Calculated properties

formula & space group & method & bulk modulus B [GPa] \\
\hline
W₂RhNi & Pmm2 & MACE-MPA-0 (machine-learned potential) & 286 \\
Ta₄P₄TeSe₃ & C2 & PET-MAD-S 1.6 (machine-learned potential) & 108 \\
CsNaAuBi & Ama2 & PBEsol & 13 \\
Ni3Zn3Al & R-3m & PBEsol & 145 \\
Na₄GaI₃Cl₂ & Cm & PBEsol & 19 \\
B₂Al₂NAsP₂ & C2 & PBEsol & 138 \\
Y₂TaNbO₈ & C2 & PET-OMAD-S (machine-learned potential) & 155 \\
Mg3HgZn2Te6 & P3m1 & PBEsol & 40 \\
Li₂Ca₂Br₅Cl & P1 & SevenNet-0 (machine-learned potential) & 18 \\
InNiBi & F4̄3m & PET-OMAD-S (machine-learned potential) & 82 \\
ScAgS₂ & P3m1 & PET-MAD-S 1.6 (machine-learned potential) & 71 \\
HfTiMnPd & P4mm & PBEsol & 178 \\
HfZr₂TaN₄ & P3m1 & PET-OMat-S (machine-learned potential) & 262 \\
Ta₂WNb₂C₅ & P3m1 & PBEsol & 317 \\
Pd₉In₂Sn & P3̄m1 & PBEsol & 175 \\
Sn₃Se₄Te₂ & C2/m & rVV10 & 26 \\
Ti₃TaIn₂ & P3̄m1 & PBEsol & 131 \\
Ba₂MgIn₃ & Cm & PBEsol & 33 \\
Li₂Be₂PSb & P4mm & PET-OMat-S (machine-learned potential) & 53 \\
Nb₅Al & Cmmm & HSE06 & 173 \\
Na₂Li₂CaP₂ & R3̄m & PET-OMAD-S (machine-learned potential) & 36 \\
SiSe₂ & I4̄2d & r²SCAN & 25 \\
PSeCl & P3m1 & PBEsol+D3 & 39 \\
MoCuNi₂ & I4̄m2 & HSE06 & 227 \\